A P-on-S substitution (P(S)) in 2H-molybdenum disulfide (2H polytype, at the measured lattice, charge -1, atom: Mo with 5 S at 2.39 to 2.41 Å and 1 P at 2.44 Å, 2.4 Å from the defect) was studied in r2SCAN ΔSCF (remark: such values missed their lab check, which had only other elements), where its core-level Mo 3d binding-energy shift (relative to the perfect crystal) equals -0.71 eV, its initial-state part of the Mo 3d shift (relative to the perfect crystal) equals -0.72 eV and its final-state (screening) part of the Mo 3d shift (relative to the perfect crystal) equals 0.01 eV.